Simulation summary

Task: estimate the PBEsol ΔSCF on r²SCAN+rVV10 geometries result for a surface O atom (bonded to Si, and to C of the adsorbate; 2.2 Å below the adsorbate-free surface's top heavy atom) beside reacted benzaldehyde (inserted into a surface Si-O bond) on SiO<sub>2</sub> (amorphous, 4.1 surface OH per nm²) (coverage = 0.69/nm2) (remark: its lab check passed, but had no case like this; one small patch, and a learned potential made the glass; the surface is metastable, as it has a lower form; other products may be lower).
Answer: O 1s core ionization energy (relative to the vacuum level of the surface with no adsorbate, calibrated using one experimental peak) 538.13 eV and O 1s BE shift from the substrate signal -0.03 eV